Calculated properties

crystal; space group; case; observed; functional; result
ordered Sc0.5In0.5YN2; #8; -; -; hybrid DFT (HSE06); theoretical band gap 2.0 eV
Ru5Pt; P-6m2; -; -; DFT (r2SCAN); "resistivity from phonons at 300 K (in the basal plane) 9.513 μΩ cm; resistivity from phonons at 300 K (along c) 16.14 μΩ cm; electron-phonon coupling constant λ 0.486; electrons' mean free path at 300 K 5.788 nm"
wurtzite zinc oxide; #186; +1.6% (11-20) biaxial strain, out-of-plane dimension fixed; unstrained ZnO (wurtzite, P63mc): band gap 3.37 eV; hybrid DFT (HSE06); theoretical band gap 2.2 eV
Ga3AlP3N; #25; -; -; hybrid DFT (HSE06); theoretical band gap 0.6 eV
SrPdZnAl2; #107; -; -; hybrid DFT (HSE06); volume 21 Å³ per atom
LaAuO3; #11; -; -; SevenNet-l3i5+D3(BJ) (machine-learned potential); "shear modulus (Hill average) 29.50 GPa; Young's modulus (Hill average) 80.69 GPa; Poisson's ratio (Hill average) 0.367; longitudinal speed of sound in a polycrystal 4.181 km/s; transverse speed of sound in a polycrystal 1.914 km/s; elastic Debye temperature 255.8 K"
EuPdZnAl2; Fmm2; -; -; DFT-PBEsol; theoretical band gap 0.0 eV
Mg6TiNb2Pb3; #12; -; -; SevenNet-0 (machine-learned potential); volume 21 Å³ per atom